DFT results

1. 6R-CaSi2, Sr-on-Ca substitution, 1 in 8: PBEsol density of states within about 0.4 eV of the Fermi level 0.195 states/eV per atom
2. ordered TiSi0.5Ge0.5 (Pmmm, no. 47): r2SCAN density of states within about 0.4 eV of the Fermi level 0.565 states/eV per atom
3. Y5Hf3As8 (R-3m, no. 166), Sb-on-As substitution (next to 3 Hf and 3 Y), 1 in 16: TPSS density of states within about 0.4 eV of the Fermi level 0.319 states/eV per atom
4. Ta2Ru3 (I4/mmm), neutral Ta vacancy, 25-atom cell: r2SCAN (remark: doubtful: the average over energy may be far from the value at the Fermi level itself, and can even change the other way) density of states within about 0.4 eV of the Fermi level 0.613 states/eV per atom
5. ordered Mg0.625Zn0.375 (C2/m, no. 12): HSE06 (remark: doubtful) density of states within about 0.4 eV of the Fermi level 0.281 states/eV per atom
6. RuCu3Al8 (Pm-3m, no. 221), Li-on-Cu substitution, 1 in 6: BEEF-vdW density of states within about 0.4 eV of the Fermi level 0.428 states/eV per atom
7. Sr2Au5Al5 (Pmmm, no. 47): PBEsol+D3(BJ) density of states within about 0.4 eV of the Fermi level 0.381 states/eV per atom
8. Sc3Si5 (P31m), neutral Si interstitial, 24-atom cell: HSEsol (remark: doubtful: the average over energy may be far from the value at the Fermi level itself, and can even change the other way) density of states within about 0.4 eV of the Fermi level 0.338 states/eV per atom
9. TiMnFe4 (F-43m, no. 216), Nb-on-Ti substitution, 1 in 4: r2SCAN+rVV10 (remark: doubtful) density of states within about 0.4 eV of the Fermi level 0.535 states/eV per atom, spin polarisation near the Fermi level -0.20 %, net spin moment of the cell 46.29 μB, largest spin moment on one atom 3.646 μB
10. V7Ni (I4/mmm, no. 139): OFR2 density of states within about 0.4 eV of the Fermi level 1.148 states/eV per atom
11. PdSe (P42/m, no. 84), Hf-on-Pd substitution (site 1 of 3), 1 in 16: r2SCAN+SOC density of states within about 0.4 eV of the Fermi level 0.225 states/eV per atom
12. SrAg3Al2 (P6/mmm), La substituting for Sr, 25% La: r2SCAN density of states within about 0.4 eV of the Fermi level 0.474 states/eV per atom
13. Zr2Ta3C5 (C2/m, no. 12): r2SCAN density of states within about 0.4 eV of the Fermi level 0.262 states/eV per atom
14. MgRhZn (I4mm, no. 107), Cd-on-Mg substitution, 1 in 9: PBEsol density of states within about 0.4 eV of the Fermi level 0.295 states/eV per atom
15. B1 PuSe, W-on-Pu substitution, 1 in 16: LDA density of states within about 0.4 eV of the Fermi level 2.893 states/eV per atom, spin polarisation near the Fermi level 87.53 %, net spin moment of the cell 82.92 μB, largest spin moment on one atom 5.014 μB
16. ordered Sn0.2Ge0.8 (Cm, no. 8), Bi-on-Sn substitution (site 1 of 2), 1 in 6: HSE06 density of states within about 0.4 eV of the Fermi level 0.151 states/eV per atom
17. TiMn2S6 (P-3m1, no. 164), neutral Ti antisite on the Mn site, 36-atom cell: rVV10 (remark: doubtful: the moment doesn't fit the electron count, so bands are partly filled on this k-mesh) density of states within about 0.4 eV of the Fermi level 0.343 states/eV per atom, spin polarisation near the Fermi level -24.67 %, net spin moment of the cell 20.65 μB, largest spin moment on one atom 2.848 μB
18. Pt3Al (P4/mbm, no. 127): HSE06 density of states within about 0.4 eV of the Fermi level 0.379 states/eV per atom
19. MnFe2C (P21/c, no. 14): MVS density of states within about 0.4 eV of the Fermi level 0.707 states/eV per atom, spin polarisation near the Fermi level -30.54 %, largest spin moment on one atom 2.476 μB
20. KCr4O8 (I4/m, no. 87), neutral Cr-site vacancy, 26-atom cell: HSE06 density of states within about 0.4 eV of the Fermi level 0.024 states/eV per atom, spin polarisation near the Fermi level 100 %, net spin moment of the cell 12 μB, largest spin moment on one atom 1.911 μB
21. MnPd10 (C2/m, no. 12): PBEsol density of states within about 0.4 eV of the Fermi level 1.422 states/eV per atom, spin polarisation near the Fermi level 10.13 %, largest spin moment on one atom 3.872 μB
22. Mo3Re2S10 (Cm, no. 8), neutral Mo-site vacancy (site 2 of 3), 30-atom cell: HSEsol+SOC (remark: doubtful: the average over energy may be far from the value at the Fermi level itself, and can even change the other way) density of states within about 0.4 eV of the Fermi level 0.130 states/eV per atom
23. Sc2RuNi (Fm-3m): SG4 density of states within about 0.4 eV of the Fermi level 0.448 states/eV per atom
24. ZrCu4Al8 (Immm, no. 71), neutral Al-site vacancy (12-fold site), 26-atom cell: BEEF-vdW density of states within about 0.4 eV of the Fermi level 0.292 states/eV per atom
25. Y3RhPd2In2Sn (Cm, no. 8), neutral Y antisite on the In site, 27-atom cell: PBEsol density of states within about 0.4 eV of the Fermi level 0.599 states/eV per atom
26. Sr2Zn4Ga3Ge (C222, no. 21), neutral Zn antisite on the Ga site (5-fold site), 30-atom cell: r2SCAN+SOC density of states within about 0.4 eV of the Fermi level 0.356 states/eV per atom
27. La4Ir3Cu (Pmm2, no. 25), neutral La antisite on the Ir site (site 1 of 3), 32-atom cell: HSE06 density of states within about 0.4 eV of the Fermi level 0.564 states/eV per atom
28. Pd2AgZn (P4/mmm, no. 123), neutral Ag antisite on the Pd site, 32-atom cell: HSE06 density of states within about 0.4 eV of the Fermi level 0.202 states/eV per atom
29. VCoNi3Si7 (Amm2, no. 38), As-on-Si substitution (site 3 of 5), 1 in 14: HSE06 density of states within about 0.4 eV of the Fermi level 0.304 states/eV per atom
30. Mg3Ru3Ga2B (P-62m, no. 189), neutral B antisite on the Ru site, 27-atom cell: HSE03 density of states within about 0.4 eV of the Fermi level 0.257 states/eV per atom
31. TaIr (Pmma, no. 51), Nb-on-Ir substitution (site 1 of 2), 1 in 12: r2SCAN density of states within about 0.4 eV of the Fermi level 0.740 states/eV per atom
32. CrCo3 (Pm-3m): r2SCAN density of states within about 0.4 eV of the Fermi level 1.120 states/eV per atom, spin polarisation near the Fermi level -13.82 %, largest spin moment on one atom 1.378 μB